DFT results

hybrid DFT (HSE06) run on monoclinic arsenic triselenide in P21/c, No. 14, interstitial molybdenum (Mo_{i}), using elemental reference phases for the atomic chemical potentials (remark: a lower state may be missing; a hybrid suits this metal reservoir poorly; not checked against measurements) finished: formation energy for EF in the middle of the band gap = 1.30 eV, stable charge state q at midgap EF = 0.00 e, defect formation energy of the +3 charge state for EF at the valence band edge = -1.07 eV, defect formation energy of the +2 charge state for EF at the valence band edge = -0.41 eV, defect formation energy of the 0 charge state for EF at the valence band edge = 1.30 eV, defect formation energy of the -1 charge state for EF at the valence band edge = 2.70 eV
r2SCAN with HSE06 band edges run on anatase TiO2 in I41/amd, interstitial Pd, with the pure elements as reservoirs (remark: a lower state may be missing; not checked against measurements) finished: formation energy for EF in the middle of the band gap = 0.51 eV, stable charge state q at midgap EF = 2 e
hybrid DFT (HSE06) run on ordered Sc0.125Al0.875N in Cm, No. 8, ruthenium substitutional on aluminum (Ru_{Al}), ordered alloy, Wyckoff position 2a, coordinated by 4 N at an average distance of 1.91 Å, chemical potentials referenced to the elemental phases (remark: a hybrid suits this metal reservoir poorly; not checked against measurements) finished: formation energy for EF in the middle of the band gap = 5.72 eV, stable charge state q at midgap EF = 0.00 e, defect formation energy of the +3 charge state for EF at the valence band edge = 1.97 eV, defect formation energy of the +2 charge state for EF at the valence band edge = 2.01 eV, defect formation energy of the +1 charge state for EF at the valence band edge = 3.08 eV, defect formation energy of the 0 charge state for EF at the valence band edge = 5.72 eV
hybrid DFT (HSE06) run on indium gallium zinc oxide (ZnInGaO4) in R3m, No. 160, boron substitutional on gallium (B_{Ga}), using elemental reference phases for the atomic chemical potentials (remark: not checked against measurements) finished: formation energy for EF in the middle of the band gap = 0.74 eV, stable charge state q at midgap EF = 0.00 e, defect formation energy of the +2 charge state for EF at the valence band edge = -1.00 eV, defect formation energy of the +1 charge state for EF at the valence band edge = -0.31 eV, defect formation energy of the 0 charge state for EF at the valence band edge = 0.74 eV
r2SCAN with HSE06 band edges run on ceria (CeO2) in Fm-3m, No. 225, phosphorus substitutional on oxygen (P_{O}), using elemental reference phases for the atomic chemical potentials (remark: an unsure finite-size correction; not checked against measurements) finished: formation energy for EF in the middle of the band gap = 0.48 eV, stable charge state q at midgap EF = 7 e
rev-vdW-DF2 with HSE06 band edges run on ferroelectric orthorhombic zirconia, interstitial chlorine (Cl_{i}), using elemental reference phases for the atomic chemical potentials (remark: a lower state may be missing; the guest may have taken a host atom's site; not checked against measurements) finished: formation energy for EF in the middle of the band gap = 3.10 eV, stable charge state q at midgap EF = -1 e
r2SCAN with HSE06 band edges run on wurtzite gallium nitride in P63mc, No. 186, mercury substitutional on gallium (Hg_{Ga}), using elemental reference phases for the atomic chemical potentials (remark: not converged with the cell's size; not checked against measurements) finished: formation energy for EF in the middle of the band gap = 4.95 eV, stable charge state q at midgap EF = -1 e
rev-vdW-DF2 with HSE06 band edges run on sinoite (disilicon dinitride oxide), carbon substitutional on silicon (C_{Si}), using elemental reference phases for the atomic chemical potentials (remark: not checked against measurements) finished: formation energy for EF in the middle of the band gap = 5.47 eV, stable charge state q at midgap EF = 0.00 e